Within LAK on r²SCAN geometries, an O atom (bonded to 2 Ga and 1 Zn at 1.83 to 1.96 Å) in amorphous InGaZnO₄ cooled from the melt at 270 K/ps (no defects, quench #3) (remark: such values missed their lab check; a learned potential made the glass) is found to have a quadrupole coupling C_Q of ¹⁷O of 4.71 MHz.